First-principles data

Compound	System	Theory	Remark	Result
(110)-oriented silicon in which every top surface atom carries one H atom	etch step (*Si)(*SiH)2SiH + HF(g) + H2O(g) → (*Si)(*SiH)SiHF + *SiH2 + H2O(g) (HF breaking the Si-Si chain bond, with H2O as the proton's relay), simulation cell of 1.25 nm²	transition-state theory on HSE06-D3(BJ)//r²SCAN+rVV10 with a CCSD(T) cluster correction	r2SCAN+rVV10 missed its lab check on barriers; a lower path may exist	log10(k/s⁻¹) for barrier crossing from the adsorbed state at 25 °C -29.2; log10(k/s⁻¹) for barrier crossing from the adsorbed state at 250 °C -12.3; log10(k/s⁻¹) for barrier crossing from the adsorbed state at 600 °C -3.3
OH-terminated α-cristobalite SiO₂(101), 4.9 single SiOH/nm²	reaction O-Hf(NEt2)3* → O-HfH(NEt2)2* + EtN=CHMe (β-hydride elimination; following O-H* + Hf(NEt2)4 → O-Hf(NEt2)3* + HNEt2; the grafted Hf is bonded to one O and one OH of the surface), A = 1.63 nm² per surface cell	transition-state theory on HSE06-D3(BJ)//r²SCAN+rVV10	not checked against measurements; the products lie above the transition state	log10 of the rate coefficient for crossing the barrier, in s⁻¹, at 100 °C -10.6; log10 of the rate coefficient for crossing the barrier, in s⁻¹, at 200 °C -5.7; log10 of the rate coefficient for crossing the barrier, in s⁻¹, at 300 °C -2.4; log10 of the rate coefficient for crossing the barrier, in s⁻¹, at 400 °C -0.2
hydroxylated α-Al₂O₃ substrate, (0001) face, bridging OH site density 15.3 nm⁻²	reaction O-H* + Ti(OiPr)4 → O-Ti(OiPr)3* + iPrOH (first ligand exchange), A = 1.37 nm² per surface cell	transition-state theory on HSE06-D3(BJ)//r²SCAN+rVV10	r2SCAN+rVV10 missed its lab check on barriers	log10(k/s⁻¹) from the adsorbed state at 100 °C 1.0; log10(k/s⁻¹) from the adsorbed state at 200 °C 3.4; log10(k/s⁻¹) from the adsorbed state at 300 °C 5.0; log10(k/s⁻¹) from the adsorbed state at 400 °C 6.2
Si(001)-(2×1) with all other surface sites capped by H	reaction SiH2Cl* + H* → SiH2* + HCl(g) (elimination from an adsorbed fragment; the group's Cl leaves with the other site's H, and its Si atom bonds to that site) at neighbouring atoms of two dimers in one row (Ge-SiH2Cl and Ge-H), A = 2.36 nm² per surface cell	transition-state theory on ωB97M-V//r²SCAN+rVV10 with a CCSD(T) cluster correction	not checked against measurements	base-10 logarithm of the rate constant (s⁻¹) at 400 °C, with the start of the path as the reference state -9.3; base-10 logarithm of the rate constant (s⁻¹) at 600 °C, with the start of the path as the reference state -4.1; base-10 logarithm of the rate constant (s⁻¹) at 800 °C, with the start of the path as the reference state -0.9; base-10 logarithm of the rate constant (s⁻¹) at 1000 °C, with the start of the path as the reference state 1.4
clean Ge(001)-2×1	reaction GaCl3(g) → GaCl2* + Cl* (dissociative adsorption; the two halves go to opposite ends of two neighbouring dimers) at whichever two nearby dimer atoms give the lowest path (bare Ge and bare Ge), 2.56 nm² cell	transition-state theory on rev-vdW-DF2//r²SCAN+rVV10	r2SCAN+rVV10 missed its lab check on barriers; a higher saddle may lie on the way; a lower path may exist	log10(k/s⁻¹) from the adsorbed state at 300 °C 8.3; log10(k/s⁻¹) from the adsorbed state at 400 °C 8.9; log10(k/s⁻¹) from the adsorbed state at 500 °C 9.3
otherwise clean Si(001)-2×1 with one C atom in the nearest top site of the same kind that isn't bonded to the site	reaction SiH2* → SiH* + H* (decomposition of an adsorbed fragment; the group's H moves to a surface Si atom that is bonded to its site) bridging neighbouring atoms of two dimers in one row (Si and Si), A = 2.36 nm² per surface cell	transition-state theory on rev-vdW-DF2//r²SCAN+rVV10	r2SCAN+rVV10 missed its lab check on barriers; a state with two lone dangling bonds may have a lower, spin-polarized form	log10 of the rate coefficient for crossing the barrier, in s⁻¹, at 400 °C 8.3; log10 of the rate coefficient for crossing the barrier, in s⁻¹, at 600 °C 9.4; log10 of the rate coefficient for crossing the barrier, in s⁻¹, at 800 °C 10.1; log10 of the rate coefficient for crossing the barrier, in s⁻¹, at 1000 °C 10.5
clean Si(001)-(2×1) surface with one Ga substituted just below the reaction site	reaction PH3(g) → PH2* + H* (dissociative adsorption) at the two atoms of one dimer (bare Si and bare Si), A = 2.36 nm² per surface cell	transition-state theory on r²SCAN+rVV10	this method missed its lab check on barriers; the adsorbed state is at another site	log10(k/s⁻¹) from the adsorbed state at 400 °C 7.5; log10(k/s⁻¹) from the adsorbed state at 600 °C 8.6; log10(k/s⁻¹) from the adsorbed state at 800 °C 9.3; log10(k/s⁻¹) from the adsorbed state at 1000 °C 9.8
hydroxylated monoclinic HfO2(001), with 7.6 bridging OH per nm²	reaction O-Hf(NEtMe)3* + H2O → O-Hf(NEtMe)2(OH)* + HNEtMe (co-reactant's ligand exchange; following O-H* + Hf(NEtMe)4 → O-Hf(NEtMe)3* + HNEtMe; the grafted Hf is bonded to two O and one OH of the surface), 1.06 nm² cell	transition-state theory on HSE06-D3(BJ)//r²SCAN+rVV10	r2SCAN+rVV10 missed its lab check on barriers; a higher saddle may lie on the way; the barrier may be largely the molecule's release from another site	log10(k/s⁻¹) from the adsorbed state at 400 °C 6.5